Within r2SCAN+rVV10, tetragonal NaIn4I5 (I4/m, tetragonal) is found to have a theoretical minimum direct band gap of 1.77 eV and a bandgap calculated with spin–orbit coupling (SOC) of 1.72 eV. Within r²SCAN, tetragonal SrVH2O (I4/mcm, tetragonal) is found to have a theoretical change in the smallest direct energy gap per unit volumetric strain of 1.71 eV, a logarithmic volume derivative of the magnetic moment of 0.25 and a bulk modulus B of 97.9 GPa.